First-principles data

1. monoclinic Hf2Se3 in C2/c: DFT-PBEsol elastic-constant Debye temperature TD 278.1 K
2. monoclinic Al2GaIn2As5 in C2/m: PET-MAD-S 1.6 (machine-learned potential) elastic-constant Debye temperature TD 303.8 K
3. monoclinic BiSn6Ni in C2/m: DFT-PBEsol elastic-constant Debye temperature TD 135.3 K
4. SnSi4C in Imm2: PET-MAD-S 1.6 (machine-learned potential) elastic-constant Debye temperature TD 499.5 K
5. orthorhombic AgTiHfMg in Cmm2: DFT-r2SCAN elastic-constant Debye temperature TD 308.4 K
6. tetragonal rubidium hexaiodopalladate in I4/m: DFT-PBEsol (remark: doubtful: it relaxed to a cell whose proportions differ from the given one's by over 8%) elastic-constant Debye temperature TD 81.77 K
7. Sc3Se in Cmcm: DFT-PBEsol elastic-constant Debye temperature TD 388.3 K
8. orthorhombic Bi3Pd4In in Imm2: PET-MAD-S 1.6 (machine-learned potential) elastic-constant Debye temperature TD 161.5 K
9. NbW2Mo3 in Cmmm: DFT-PBEsol elastic-constant Debye temperature TD 411.4 K
10. orthorhombic dicalcium manganate in Pbam: DFT-PBEsol elastic-constant Debye temperature TD 625.9 K
11. monoclinic HgCdBaCs2S4 in Cm: DFT-r2SCAN elastic-constant Debye temperature TD 168.8 K
12. tetragonal CdLi2SiS4 in I-4: DFT-PBEsol elastic-constant Debye temperature TD 301.3 K
13. Ta8CoNi3Al12 in R-3m: EAM (force field) (remark: doubtful: it relaxed to a cell whose proportions differ from the given one's by over 8%) elastic-constant Debye temperature TD 272.1 K
14. orthorhombic Ga3Sr2 in Cmcm: DFT-PBEsol elastic-constant Debye temperature TD 265.1 K
15. CuAlSTe in Cc: DFT-r2SCAN elastic-constant Debye temperature TD 311.2 K
16. orthorhombic SnIn2ZnN4 in Pmm2: DFT-PBEsol elastic-constant Debye temperature TD 393.0 K
17. monoclinic Pb5S2SeTe2 in C2/m: DFT-PBEsol elastic-constant Debye temperature TD 200.9 K
18. Ag4Cu3Pd3 in Cmmm: SevenNet-0 (machine-learned potential) elastic-constant Debye temperature TD 213.2 K
19. orthorhombic MoV2Ge6 in C222: DFT-PBEsol elastic-constant Debye temperature TD 514.4 K
20. monoclinic Zn2Ge2P3Sb in C2: PET-OMat-S (machine-learned potential) elastic-constant Debye temperature TD 349.7 K
21. trigonal Li6NCl3 in P-3m1: DFT-PBEsol elastic-constant Debye temperature TD 520.3 K
22. orthorhombic V2CaSr2O7 in Amm2: PET-OMAD-S (machine-learned potential) elastic-constant Debye temperature TD 588.9 K
23. monoclinic Pb2CN2Br2 in C2/m: DFT-r2SCAN elastic-constant Debye temperature TD 172.1 K
24. orthorhombic Zn3LaSi in Fmm2: DFT-r2SCAN elastic-constant Debye temperature TD 375.8 K